First-principles data

compound, space group, system, functional, result
Zr5Ni3, P4/mmm, on the lattice of Ti5Ni3, HSEsol+SOC, D(E) averaged from about 0.2 eV below to about 0.2 eV above E_F 0.603 states/eV per atom
ZnPt₃CaSr, R3m, "+1.5% [11̄00] uniaxial strain, lateral dimensions fixed", BEEF-vdW, D(E) averaged from about 0.2 eV below to about 0.2 eV above E_F 0.326 states/eV per atom; strain energy 2.101 meV/atom; applied uniaxial stress (σ > 0 for tension) 2.237 GPa